First-principles data

[BEEF-vdW on rev-vdW-DF2 geometries] bare α-Al2O3(0001), ordered monolayer of the alcohol C4H10O (R-OH → RO* + H*, R = butyl, H* on a surface anion) (remark: not checked against measurements; a small difference, which magnifies errors; at one density or more, protons moved, so the layer isn't quite the equation's product; at one density or more, a surface atom has sunk, which raises the work function, and another form may be as low): differential reaction energy per molecule from 2.56 to 3.41 molecules/nm² (negative = favorable) = -1.9 eV, differential reaction energy per molecule from 3.41 to 5.11 molecules/nm² (negative = favorable) = -1.6 eV
[BEEF-vdW on rev-vdW-DF2 geometries] bare (111)-oriented copper surface, ordered monolayer of the phosphonic acid C8H19O3P (R-PO(OH)2 → RPO3H* + ½ H2, R = octyl) (remark: not checked against measurements; a small difference, which magnifies errors): differential reaction energy per molecule from 3.64 to 4.55 molecules/nm² (negative = favorable) = -2.3 eV, differential reaction energy per molecule from 4.55 to 5.21 molecules/nm² (negative = favorable) = 0.7 eV